First-principles data

ordered TiGe0.5Si1.5 in C222, +1.5% [001] uniaxial strain by PBEsol (remark: doubtful: the average over energy may be far from the value at the Fermi level itself, and can even change the other way) => density of states within about 0.4 eV of the Fermi level 0.371 states/eV per atom
ordered WSe1.75Te0.25 in P3m1, -3% biaxial strain parallel to (0001) by PBE+D3(BJ) => strain normal to the (0001) plane 1.230 %
BaS2 in C2/c, +1% biaxial strain in the (001) plane by PBEsol => energy relative to the unstrained cell 0.849 meV/atom, mean in-plane stress, positive in tension 0.529 GPa
CCo3Fe3Ga2 in P4mm by PET-OMat-S (machine-learned potential) (remark: without LO-TO splitting) => highest zone-center phonon frequency 652 cm-1
cubic Y2O3 in Ia-3, -1.2% biaxial strain in the (001) plane by r2SCAN => energy relative to the unstrained cell 3.236 meV/atom, mean in-plane stress, positive in tension -2.747 GPa
manganese(II) selenate in Cmcm, AFM stacking of FM (001) layers by PBE+U (remark: doubtful: it includes the strain energy of another functional's geometry) => energy relative to the ferromagnetic start 63.16 meV per Mn atom
CoFe2Ni in P-6m2 by MS2 => density of states within about 0.2 eV of the Fermi level 0.947 states/eV per atom, mean Fermi velocity 2.740 10⁵ m/s, spin polarisation near the Fermi level -66.60 %, largest spin moment on one atom 2.522 μB
low quartz (silicon(IV) oxide) by LDA => computed band gap 5.94 eV; vs expt.: band gap 9.0 eV (quartz, approximate)
CoCu2Ni2 in R3m, -0.5% biaxial strain parallel to (0001) by EAM (force field) => energy relative to the unstrained cell 0.597 meV/atom, mean in-plane stress, positive in tension -1.716 GPa
BiLiO6Pb2 in P4/mmm by r2SCAN => volume 14.7 Å³/atom
AuBiPdSn in P3m1 by PBEsol => density of states within about 0.2 eV of the Fermi level 0.414 states/eV per atom, mean Fermi velocity 9.138 10⁵ m/s, Drude plasma energy (mean over directions) 6.848 eV, Drude plasma energy (in the basal plane) 7.243 eV, Drude plasma energy (along c) 5.981 eV, resistivity times mean free path, ρλ (mean over directions) 10.68 10⁻¹⁶ Ω m²
hcp technetium, +1.2% [1-100] uniaxial strain by PBEsol => density of states within about 0.2 eV of the Fermi level 0.989 states/eV per atom, mean Fermi velocity 5.062 10⁵ m/s, energy relative to the unstrained cell 2.066 meV/atom, uniaxial stress, positive in tension 4.350 GPa
stannous sulfide, atomically thin sheet, ε = +3.2% along the shortest lattice translation, zero transverse strain by LDA => energy relative to the unstrained cell 5.272 meV/atom, uniaxial stress, positive in tension 1.313 N/m
ordered WSe1.5S0.5, atomically thin sheet by PET-OMAD-S (machine-learned potential) (remark: without LO-TO splitting) => highest zone-center phonon frequency 392 cm-1
elemental sulfur in P3221 by SevenNet-0 (machine-learned potential) (remark: doubtful: it relaxed to a cell whose proportions differ from the given one's by over 8%) => shear modulus (Hill average) 1.65 GPa, Young's modulus (Hill average) 4.34 GPa, Poisson's ratio (Hill average) 0.316; vs expt.: S (Fddd): Young's modulus 19.5 GPa; S (amorphous, glassy): shear modulus 2.1 GPa (273 K), Poisson's ratio 0.379 (273 K)
MnNbPb2Si2 in C2/m by PBEsol => net magnetic moment 0.54 μB/atom
K2NbO6Ta in Fm-3m by rSCAN => computed smallest direct gap 2.162 eV
CuSbSn8 in C222 by PBE => volume 28.0 Å³/atom
BeCd4Se2Te4Zn in P3m1 by HSE06@PBE => computed band gap 1.09 eV
MnZnCl2Br2 in C2/m, on the lattice of MnNiCl2Br2 by rVV10 => mean distance to the nearest neighbour 2.554 Å, mean distance from the Zn site to its 6 nearest neighbours 2.553 Å
LaY in R3m, -0.5% biaxial strain parallel to (0001) by r2SCAN => lattice constant a 3.685 Å, lattice constant c 53.44 Å, density 5.417 g/cm³, mean distance to the nearest neighbour 3.613 Å, shortest distance from La to its first shell of neighbours 3.629 Å, longest distance from La to its first shell of neighbours 3.769 Å
ordered Ta0.5Nb0.5P in P-6m2, pressure: 16 GPa by r2SCAN => change in volume -6.826 %
GaInSe3 in P63/mmc, fixed InGaS3 cell by PBEsol (remark: doubtful) => density of states within about 0.2 eV of the Fermi level 0.022 states/eV per atom
PbGe3 in Cm by PBEsol => volume 26.8 Å³/atom